DFT results

RPBE gives Ag4AuCuSn6 [R-3] (remark: doubtful: it includes the strain energy of another functional's geometry) a ΔH_mix relative to Au5CuSn6 (R-3) and Ag5CuSn6 (R-3) of 2.181 meV per atom.